Calculated properties

formula  space group  system  functional  remark  defect-induced change in the 3d binding energy of one zirconium atom 2.9 Å from the center of the defect (initial-state model, relative to the perfect crystal) [eV]  defect-induced change in the 3d binding energy of one zirconium atom 3.0 Å from the center of the defect (initial-state model, relative to the perfect crystal) [eV]
monoclinic ZrO2  P21/c  Al on Zr's site next to Sr on Zr's site, charge -3  r2SCAN meta-GGA  such values missed their lab check, which had only other elements  -0.93  -0.54